DFT results

Formula & Space group & System & Functional & Remark & Result \\
\hline
In₄Ga₃P₆As & Imm2, #44 & - & HSE06 hybrid DFT & - & calculated widest band gap in the vicinity of the Fermi level 1.565 eV; calculated gap between the highest occupied and lowest unoccupied levels 1.565 eV \\
Hf₃MoFe₈ & Cm, #8 & - & DFT (PBEsol) & - & average DOS within approximately ±0.4 eV of the Fermi level 1.178 states/eV per atom; degree of spin polarisation around EF -8.58 %; highest spin moment of any atom 1.646 μB \\
Zr₄PtGa & I422, #97 & Hf_Zr, on 1 of 16 sublattice sites & r2SCAN meta-GGA & - & unit-cell parameter a 6.694 Å; unit cell dimension c 5.419 Å; average of the 15 shortest interatomic distances from the doping site 3.253 Å; per-atom volume change ΔV/V0 -0.192 % \\
pyrite-type PdN2 & Pa-3 & Sn substituting for Pd, 1 in 16 & r2SCAN meta-GGA & doubtful & ΔE_sub 1.25 eV \\
TiRhCo₄ & F-43m, #216 & V_Rh (q = 0), 24 atoms/cell & DFT (PBEsol) & doubtful & average DOS within approximately ±0.4 eV of the Fermi level 1.265 states/eV per atom; degree of spin polarisation around EF -50.92 %; M_tot per cell 23.07 μB; highest spin moment of any atom 1.530 μB \\
Sr5Se4Te & I4/m & - & DFT (PBEsol) & doubtful & electron band mass 0.37 m_0 \\
Ba₃Ag₂Sn₂ & - & (001)-cut slab, thickness ≈ 8 Å, indices referred to the ordered cell & HSE06 hybrid DFT & - & average DOS within approximately ±0.2 eV of the Fermi level 0.617 states/eV per atom \\
LiUN₂ & I4₁/amd, #141 & (001) slab, 8.3 Å thick film & HSE06 hybrid DFT & doubtful: it includes the strain energy of another functional's geometry & specific surface energy 0.85 J/m2 \\
Rb2AsSnH & P21/m & - & B1WC & - & calculated bandgap 1.12 eV \\
CdSnSe₂ & P-1, #2 & Snᵢ (q = 0), 24 atoms/cell & HSE06 hybrid DFT & - & calculated widest band gap in the vicinity of the Fermi level 0.366 eV; calculated gap between the highest occupied and lowest unoccupied levels 0.366 eV \\
beta-CaB₂H₈ & P4₂/m, #84 & Sr_Ca, on 1 of 4 sublattice sites & r2SCAN meta-GGA & - & ΔE_sub -0.31 eV \\
VNbW₂O₁₀ & P4mm, #99 & - & HSE06 hybrid DFT & - & calculated gap between the highest occupied and lowest unoccupied levels 0.825 eV; highest spin moment of any atom 0.750 μB \\